{"formula": "MnNi₄", "sg": "Immm", "xc": "hybrid DFT (HSE06)", "remark": "doubtful: it relaxed to a cell whose proportions differ from the given one's by over 8%", "magnetic moment [μB/atom]": 1.41, "expt.": "Ni0.8Mn0.2 (alloy): saturation moment per atom = 0.43 μB (96 K, at elevated temperature, not extrapolated to 0 K, magnetization)"}
{"formula": "YCo2P2", "sg": "I4/mmm", "xc": "DFT (r2SCAN)", "magnetic moment [μB/atom]": 0.32}